Calculated properties

1. VFe2C in Pna21, -0.75% uniaxial strain along [100]: r2SCAN (remark: doubtful) electronic density of states near the Fermi level (within about 0.4 eV) 0.614 states/eV per atom, spin polarisation near the Fermi level -34.47 %, largest atomic spin magnetic moment 2.332 μ_B, E_strain 0.479 meV atom⁻¹, uniaxial stress (+ tensile, − compressive) -1.785 GPa
2. strontium plumbate in Imma, #74: MACE-MPA-0 (machine-learned potential) lowest optical phonon frequency at Γ (imaginary shown as negative) -30.65 cm^-1